Calculated properties

bulk body-centred tetragonal (P42/mnm) AlN by r2SCAN+rVV10 (remark: not checked against measurements) → volume per cation 21.53 Å³, formation energy E<sub>f</sub> with respect to bulk wurtzite (P63mc) 71.5 meV per cation